With DFT-LDA, we obtain for ordered Ga0.5Al0.5As (Cm, no. 8) (+1% equibiaxial strain in (001)) a directional harmonic mean hole mass ⟨1/m_h*⟩⁻¹ of 0.150 m_0.
With GGA-PBEsol, we obtain for Mg4CI4 (I4/mmm, no. 139) (remark: doubtful: the gap is so narrow that the bands may be inverted) a directional harmonic mean hole mass ⟨1/m_h*⟩⁻¹ of 0.516 m_0.
With r²SCAN, we obtain for beta-Si3N4 (P63/m) (+2% biaxial strain in the (10-10) plane) a directional harmonic mean hole mass ⟨1/m_h*⟩⁻¹ of 1.008 m_0.
With GGA-PBE, we obtain for wurtzite AlN (P63mc) (-1.6% biaxial strain in the (10-10) plane) a directional harmonic mean hole mass ⟨1/m_h*⟩⁻¹ of 0.662 m_0, an energy relative to the unstrained structure of 6.874 meV per atom and a mean biaxial stress (tension positive) of -6.465 GPa.